formula & system & theory & remark & ionization energy [eV] \\
\hline
tungsten(IV) sulfide & 2D sheet, fixed WSe$_{2}$ cell & PBE & - & 5.35 \\
GeBiSbTe4 & sheet & LDA & doubtful & 5.47 \\
GST-124 & 2D sheet & PBEsol & - & 4.85 \\
MoSe2 & sheet & PBE & - & 5.32 \\
Sn$_{2}$STe & 2D sheet & LAK & - & 4.12 \\
InBiPBr & 2D sheet, +4% in-plane biaxial strain & MS2 & doubtful & 5.18 \\
Al$_{2}$SeS & 2D sheet & r2SCAN & - & 6.18 \\
CrCl3 & sheet & LDA & - & 6.71 \\
NiClI & 2D sheet & r2SCAN & doubtful & 6.19 \\
WMoS4 & sheet & HSE06@PBE & - & 5.98 \\
W$_{2}$S$_{3}$Se & 2D sheet & PW91 & doubtful & 5.44 \\
In$_{2}$ClBr & 2D sheet, +3% in-plane biaxial strain & PBE & doubtful & 5.11 \\
SnGeS4 & sheet & SCAN & - & 6.77 \\
MoSSe & 2D sheet & LDA & - & 5.82 \\
BiNbS$_{2}$Se$_{2}$ & 2D sheet, +1.5% in-plane biaxial strain & PBEsol & doubtful & 5.62 \\
BiSbSe$_{3}$ & 2D sheet & SCAN & - & 5.71 \\